Computed values

[r2SCAN] Ta2CN [Amm2]: energy of formation = -0.85 eV per atom